Computed values

When Au substituting for Si at the Σ13 (510)[001] symmetric tilt grain boundary in diamond-cubic Si (substituting for Si 0.2 Å from the boundary plane, charge 0, one solute atom per 1.51 nm²) is calculated with r²SCAN (remark: not checked against measurements), the segregation energy from a substitutional site in bulk Si (negative if bound) is -0.57 eV.